DFT results

Compound & Space group & Functional & Calculated E$_{gap}$ [eV] \\
\hline
monoclinic Rb$_3$K$_3$CrCl$_8$ (rubidium potassium chromium chloride) & C2/m, No. 12 & r²SCAN+U+rVV10 & 1.72 \\
orthorhombic SrPaS$_3$ (strontium protactinium sulfide) & Pnma, No. 62 & HSE & 1.75 \\